Crystal; Space group; Case; Functional; Result
MgNiO2; P4/mmm, No. 123; temperature: 300, grain: 20; r²SCAN+U; "four-phonon contribution to the total scattering rate of heat-carrying phonons at 300 K (BTE, r2SCAN+U) 7.5 %; Λ50 (r2SCAN+U phonon BTE, 300 K) 276.3 nm"
CaNpO4; Cmmm; temperature: 300; r²SCAN+U; "four-phonon contribution to the total scattering rate of heat-carrying phonons at 300 K (BTE, r2SCAN+U) 9.0 %; Λ50 (r2SCAN+U phonon BTE, 300 K) 24.3 nm"
vanadium difluoride (VF2); Pnma, No. 62; temperature: 300; r²SCAN+U; "four-phonon contribution to the total scattering rate of heat-carrying phonons at 300 K (BTE, r2SCAN+U) 12.0 %; Λ50 (r2SCAN+U phonon BTE, 300 K) 20.2 nm"
Sr5Cu2O8; I4/mmm; -; r²SCAN+U; four-phonon contribution to the total scattering rate of heat-carrying phonons at 300 K (BTE, r2SCAN+U) 9.8 %
CaAgNiReO6; P21; temperature: 300; r²SCAN+U; "four-phonon contribution to the total scattering rate of heat-carrying phonons at 300 K (BTE, r2SCAN+U) 6.0 %; Λ50 (r2SCAN+U phonon BTE, 300 K) 42.7 nm"
MgVO2; R-3m, No. 166; temperature: 300; r²SCAN+U; "four-phonon contribution to the total scattering rate of heat-carrying phonons at 300 K (BTE, r2SCAN+U) 15.4 %; Λ50 (r2SCAN+U phonon BTE, 300 K) 35.4 nm; increase in κL for isotopically pure versus natural material at 300 K in r2SCAN+U 5.9 %"
BaCo2Mn2O8; C2/m; temperature: 300; r²SCAN+U; "four-phonon contribution to the total scattering rate of heat-carrying phonons at 300 K (BTE, r2SCAN+U) 6.0 %; Λ50 (r2SCAN+U phonon BTE, 300 K) 39.6 nm"
CrWO4; Cmmm, No. 65; temperature: 300; r²SCAN+U; "four-phonon contribution to the total scattering rate of heat-carrying phonons at 300 K (BTE, r2SCAN+U) 3.0 %; Λ50 (r2SCAN+U phonon BTE, 300 K) 72.8 nm"